1. zinc-blende GaAs (space group F-43m), interstitial N, net spin 0 μB at charge +1 and 1 μB at charge 0, in a metastable form at charge +1: r2SCAN (remark: one charge would lose its carrier to a band; such values missed their lab check) relaxation energy in charge state +1, from the equilibrium geometry of charge state 0 0.05 eV, Huang–Rhys factor in charge state +1, starting from the geometry of charge state 0 2.6, ħω_eff, charge state q = +1, along the +1/0 configuration coordinate 18 meV, relaxation energy in charge state 0, from the equilibrium geometry of charge state +1 0.06 eV, Huang–Rhys factor in charge state 0, starting from the geometry of charge state +1 2.8, ħω_eff, charge state q = 0, along the +1/0 configuration coordinate 20 meV
2. bulk AlAs (F-43m) in which 3.12% of the aluminum sites are occupied by beryllium (impurity density 6.8×10²⁰ cm⁻³), periodically repeated neutral dopants, lattice constants fixed at the undoped r2SCAN values, no SOC: r2SCAN (remark: not checked against measurements) ΔE_V on doping (host-core aligned) 0.083 eV, remaining spectral weight at the top of the valence band 99 %, Be share of the VB edge 0.9 %, doping-induced conduction band edge shift (aligned at the host cores) 0.067 eV, retained spectral weight at the conduction band minimum (CBM) 100 %, CBM weight on Be 0.9 %
3. aqueous In–Sb oxidation reaction between H₂O₂ and the In(OH)₂(H₂O)–SbH₂ molecular cluster model of InSb, extra explicit H2O: 3, etchant: 1 mol/L, reaction type: multistep oxidation: ωB97M-V/SMD//B3LYP-D4 (remark: this method missed its lab check; probably too high, as this functional overestimates saddles with a long O-O bond; the metal has fewer neighbors than in many solids, so may react far more easily than its film; the metal may hold too few waters; ωB97M-V's barriers on metals are below measured ones) implicit-solvent correction to the activation free energy at 25 °C -0.8 kJ/mol, ΔZPE term of the free-energy barrier ΔG‡ at 25 °C -10.1 kJ/mol, ΔH‡_thermal (25 °C, excl. ZPE) 2.7 kJ/mol, entropic component of the activation free energy (−TΔS, 25 °C) -1.0 kJ/mol
4. HCOOH(ads) → HCOO(ads) + H(ads) on Mo(321) at an I precoverage of 5.4 nm⁻², surface cell area 1.11 nm²: rev-vdW-DF2 (remark: not checked against measurements; the layer rearranges into a higher form than its reference, and a lower one may exist) ΔE_rxn (species adsorbed separately) -1.24 eV
5. amorphous Ga2O3, O atom (bonded to 4 Ga; 3.79 Å from the defect) at interstitial H (charge -1; as H on metal; nearest metals Ga at 1.7 Å, Ga at 1.9 Å, Ga at 2.8 Å, Ga at 3.2 Å and Ga at 3.3 Å): r2SCAN (remark: such values missed their lab check; a learned potential made the glass; usually not the lowest form at this charge) C_Q(¹⁷O) -2.25 MHz, η_Q 0.78
6. wurtzite GaN (space group P6₃mc, no. 186), vacancy–Zn complex (Vac_N–Zn_Ga), charge +1, spin 1/2, about Cs symmetry, nucleus: Zn with 3 N at 1.95 to 1.96 Å, part of the defect, 3.5 Å from the atom with the most spin: HSE06 (remark: this charge is never the stable one) quadrupole coupling constant of ⁶⁷Zn 65.8 MHz, quadrupolar asymmetry parameter η_Q 0.03, Voronoi spin population of the atom 0.089 electrons, spin-up minus spin-down p occupation in the atom's PAW sphere 0.013 electrons, d contribution to the site's PAW-sphere spin magnetisation 0.006 electrons
7. decomposition of *(CH₃)₂NNH₂ to *N(CH₃)₂ and *NH₂ on CH₂CHCH₂-modified Ru(0001) (CH₂CHCH₂ coverage 2.9 nm⁻²), surface cell area 1.02 nm²: RPBE//rev-vdW-DF2 (remark: the reactant is unbound in this method, so this means little) activation energy from the adsorbed reactant 0.54 eV
8. tetragonal RuO₂ (space group P4₂/mnm, no. 136), rutile-type, [100] uniaxial tension, all other stress components relaxed: RPBE (remark: past the first instability in r2SCAN) true stress at 17.5% elongation 28.8 GPa, true stress at 20% elongation 32.4 GPa, true stress at 22.5% elongation 35.0 GPa, true stress at 25% elongation 35.7 GPa, true stress at 27.5% elongation 34.8 GPa